{"compound": "Ca₂Si₅N₈", "space_group": "#4", "method": "HSE", "calculated band gap [eV]": 4.57, "measured": "Ca2Si5N8 (monoclinic, Cc): optical gap = 4.44 eV"}
{"compound": "Na2MgSiTe4", "space_group": "I-4", "system": "(101) surface", "method": "r²SCAN+rVV10", "surface formation energy [J/m²]": 0.36}
{"compound": "Zr₁₉O₄N₁₇", "space_group": "#160", "method": "r²SCAN", "volume [A^3/atom]": 12.3}
{"compound": "ZnGeP2", "space_group": "P-4m2", "method": "r²SCAN", "D_calc [g/cm³]": 4.18, "E_compound − E_competing phases [meV atom⁻¹]": 28, "cohesive energy [eV atom⁻¹]": 3.29, "measured": "ZnGeP2 (I-42d): density = 4.12 g/cm³ (single crystal)"}
{"compound": "Cs16Rb8La8H4OF42", "space_group": "P1", "method": "HSE", "calculated Eg (with SOC) [eV]": 4.43}
{"compound": "BaTm₂Se₄", "space_group": "#62", "method": "G0W0@r²SCAN, before the exciton", "remark": "4f levels left out", "calculated G0W0 band gap without excitonic effects [eV]": 2.76}
{"compound": "KNdCl₄", "space_group": "#125", "method": "r²SCAN+rVV10", "D_calc [g/cm³]": 3.34}
{"compound": "NaHf₂N₃", "space_group": "#194", "system": "point defect Heᵢ", "method": "r²SCAN", "Eb of one added He atom [eV]": -0.86, "change in cell volume induced by one extra helium atom [Å^3]": 3.3, "change in total magnetization of the cell upon insertion of one He atom [Bohr magnetons]": 0.00}
{"compound": "HgMo₂Te₄", "space_group": "#164", "method": "r²SCAN+rVV10", "volume [A^3/atom]": 26.7}
{"compound": "Mg5Zn5Te6Se4", "space_group": "P-4m2", "method": "HSE", "calculated band gap [eV]": 2.18}
{"compound": "LuAuO₂", "space_group": "#166", "method": "HSE", "calculated band gap [eV]": 3.52}
{"compound": "Ca3Ga2Te2O12", "space_group": "I41/acd", "method": "HSE", "calculated direct gap Eg^dir [eV]": 4.23}
{"compound": "orthorhombic Gd₂Mo₃O₁₂", "method": "r²SCAN", "G [GPa]": 29, "modulus of elasticity [GPa]": 71}
{"compound": "V₅GaC₂", "space_group": "#71", "method": "r²SCAN", "heat of formation [eV atom⁻¹]": -0.48}
{"compound": "Na₃Al₂V₃O₁₂", "space_group": "#230", "method": "r²SCAN+U", "calculated band gap [eV]": 3.72}
{"compound": "Zr₅Sb₃O", "space_group": "#193", "system": "(101̄2) surface", "method": "r²SCAN", "workfunction [eV]": 3.63}
{"compound": "Mn₂FeN₃", "space_group": "#139", "system": "(103) surface", "method": "r²SCAN", "surface formation energy [J/m²]": 1.79}
{"compound": "SrAu₂O₄", "space_group": "#88", "method": "HSE", "calculated direct gap Eg^dir [eV]": 3.27, "calculated Eg (with SOC) [eV]": 3.13}
{"compound": "HfMoB₂C", "space_group": "#187", "method": "r²SCAN", "net spin moment [Bohr magnetons per atom]": 0.00}
{"compound": "Hf6Ga3Ge7Te2", "space_group": "I-4m2", "method": "r²SCAN+rVV10", "K0 [GPa]": 107}
{"compound": "Sr₃Cr₄P₄", "space_group": "#139", "method": "r²SCAN+rVV10", "G [GPa]": 27, "modulus of elasticity [GPa]": 67}
{"compound": "Nb₃V₇O₂₀", "space_group": "#8", "method": "r²SCAN", "D_calc [g/cm³]": 5.05, "E_compound − E_competing phases [meV atom⁻¹]": 14, "cohesive energy [eV atom⁻¹]": 6.37, "total DOS at the Fermi energy [per eV per atom]": 0.17}
{"compound": "TiTa₂Fe₂CoAs₃", "space_group": "#44", "system": "(100) surface, without spin polarization", "method": "r²SCAN", "workfunction [eV]": 4.08}
{"compound": "Ta2Mo4C5", "space_group": "P2/m", "method": "r²SCAN", "G [GPa]": 202, "modulus of elasticity [GPa]": 504}